Q: What does GW (G₀W₀@PBEsol) give for Hf2GeSiO8 [P-4m2] (+0.5% (001) biaxial strain)?
A: The computed E_gap is 4.93 eV.

Q: What does HSE06 give for NiPdSi [P4/nmm]?
A: The D(E) averaged from about 0.2 eV below to about 0.2 eV above E_F is 0.328 states/eV per atom.